Simulation summary

r2SCAN+rVV10 gives monolayer WS2 on Ru(0001) a unrelaxed work of separation of 1.52 J/m², a spacing of 2.29 Å, a work function of the contact of 5.08 eV and a change of vacuum level on adding the sheet of -0.559 eV.